Computed values

crystal  symmetry  case  theory  remark  result
V3Ba2O9  P21, #4  +1% isotropic strain within the (001) plane  BEEF-vdW  -  calculated band gap 0.36 eV
InMn  P6/mmm, #191  -  r2SCAN  -  wavenumber of the lowest-lying optical phonon at the Brillouin zone centre (negative if imaginary) 53.84 cm⁻¹
In2Sc3LuN6  P3m1, #156  -  PET-OMat-S (machine-learned potential)  -  C44 103.0 GPa; ν_VRH 0.234; speed of sound (longitudinal, polycrystalline) 6.939 km s⁻¹; isotropic aggregate VS 4.089 km s⁻¹; Debye temperature ΘD from the average sound velocity 583.8 K
SnHgPbMgTe4  P2/m, #10  -  PET-MAD-S 1.6 (machine-learned potential)  without LO-TO splitting  top zone-centre optical mode 171 cm⁻¹